{"formula": "LaRu2AsP", "sg": "I4mm", "xc": "MS1", "formation energy [eV per atom]": -0.92}
{"formula": "HfPt2S6", "sg": "C2/m", "xc": "hybrid DFT (HSE06)", "remark": "doubtful: it includes the strain energy of another functional's geometry", "formation energy [eV per atom]": -0.84}
{"formula": "AgCuZn2", "sg": "P6_3/mmc", "xc": "hybrid DFT (HSE06)", "remark": "doubtful: it includes the strain energy of another functional's geometry", "formation energy [eV per atom]": 0.05}
{"formula": "BaMgSeS", "sg": "Pmm2", "xc": "DFT (LDA)", "formation energy [eV per atom]": -1.76}
{"formula": "SrCa2MgO4", "sg": "Cmmm", "xc": "RPA@r2SCAN", "formation energy [eV per atom]": -3.03}
{"formula": "AgScGa", "sg": "P6_3/mmc", "xc": "N12", "formation energy [eV per atom]": -0.37}
{"formula": "Pb4CdS5", "sg": "R-3m", "xc": "DFT (r2SCAN)", "formation energy [eV per atom]": -0.69}
{"formula": "LiFeSn2O6", "sg": "R3", "xc": "DFT (PBEsol)", "remark": "not the ground state", "formation energy [eV per atom]": -1.61}
{"formula": "Mg2ScZn", "sg": "F-43m", "xc": "MS2", "formation energy [eV per atom]": -0.11}
{"formula": "Lu2ScZrP4", "sg": "P2/m", "xc": "hybrid DFT (HSE06)", "remark": "doubtful: it includes the strain energy of another functional's geometry", "formation energy [eV per atom]": -1.70}
{"formula": "Cd2N2Se3S3", "sg": "P1", "xc": "DFT (r2SCAN)", "remark": "doubtful: it includes the strain energy of another functional's geometry", "formation energy [eV per atom]": 0.18}
{"formula": "InAl2PAs2", "sg": "I-4m2", "xc": "PET-MAD-S 1.6 (machine-learned potential)", "formation energy [eV per atom]": -0.55}
{"formula": "potassium hexafluoroplumbate (K2PbF6)", "sg": "P-3m1", "xc": "SevenNet-0 (machine-learned potential)", "formation energy [eV per atom]": -2.39}
{"formula": "TiWSSe3", "sg": "P3m1", "xc": "rVV10", "formation energy [eV per atom]": -0.73}
{"formula": "Ca3SeO6", "sg": "R-3", "xc": "TM", "formation energy [eV per atom]": -2.28}
{"formula": "Fe3PdB2", "sg": "Fmm2", "xc": "SevenNet-l3i5 (machine-learned potential)", "formation energy [eV per atom]": -0.19}